Calculated properties

* Ru2VO6 (P-421m): DFT-PBEsol (remark: without LO-TO splitting) highest-frequency Γ mode without LO–TO splitting 820 1/cm
* Pt3PdCo4 (P4mm): DFT (LDA) (remark: without LO-TO splitting) highest-frequency Γ mode without LO–TO splitting 283 1/cm